| compound | system | functional | remark | log10 of the uptake rate on Ru(0001) over that on chlorinated cristobalite (150 °C) | log10 of the uptake rate on Ru(0001) over that on chlorinated cristobalite (250 °C) | log10 of the uptake rate on Ru(0001) over that on chlorinated cristobalite (350 °C) |
|---|---|---|---|---|---|---|
| bare Ru(0001) versus α-cristobalite SiO2(101) with 4.9 Cl per nm² | initial uptake of tricarbonyl(trimethylenemethane)ruthenium after the inhibitor aniline (100 Pa; a layer with a one-molecule gap in each cell wherever it stays), precursor at 10 Pa | transition-state theory on rev-vdW-DF2//r2SCAN+rVV10 (no better than guessing on published processes) | this method missed its lab check on sticking probabilities; first steps on ideal surfaces, not a film's selectivity; this approach missed its lab check on selectivity; uptake on Ru(0001) may be too high | 21.4 | 17.9 | 15.5 |